Calculated properties

With LAK on r²SCAN geometries, we obtain for an O atom (bonded to 2 In and 1 Ga; 3.64 Å from the defect) at interstitial H (charge -1; as H on metal; nearest metals In at 1.7 Å, Ga at 1.9 Å, Ga at 2.9 Å, In at 3.4 Å and In at 3.5 Å) in a-InGaZnO4 (remark: such values missed their lab check; a learned potential made the glass; usually not the lowest form at this charge; the sign means little, as η is near 1) a quadrupole coupling C_Q of ¹⁷O of 3.97 MHz.